Within r2SCAN+rVV10 + harmonic transition-state theory on rescaled r2SCAN geometries and vibrations, He migration by the interstitial mechanism in Ti2AlC in P63/mmc (in the fastest direction, within the (001) plane, under 1 bar of He, as if the solution stayed dilute and no compound formed) (remark: not checked against measurements) is found to have a log10 of the permeability in atoms/(m s) (100 °C) of -23.4, a log10 of the permeability in atoms/(m s) (400 °C) of -5.8 and a log10 of the permeability in atoms/(m s) (800 °C) of 2.4. Within r2SCAN+rVV10 + harmonic transition-state theory on rescaled r2SCAN geometries and vibrations, P migration by the interstitial mechanism in TiC in Fm-3m (at rest P takes a site of C and pushes that atom out, under 1 bar of P2, as if the solution stayed dilute and no compound formed) (remark: not checked against measurements; the lowest interstitial has a host atom off its site, which may take a high barrier to reach; in the undisturbed crystal it would dissolve less, bind to vacancies more strongly and perhaps move faster; a lower path may have been missed; reaching this path from the most stable site may cost more) is found to have a log10 of the permeability in atoms/(m s) (100 °C) of -71.5, a log10 of the permeability in atoms/(m s) (400 °C) of -31.7 and a log10 of the permeability in atoms/(m s) (800 °C) of -13.2.